Calculations on Zr substituting for Ni at the Σ3 (112)[1-10] symmetric tilt grain boundary in NiAl with the CsCl structure (Ni substitutional site, 1.3 Å off the boundary plane, 1 solute/0.80 nm²) with r²SCAN (remark: not checked against measurements) yield an E_seg relative to a substitutional site in bulk NiAl (negative if bound) of -0.82 eV.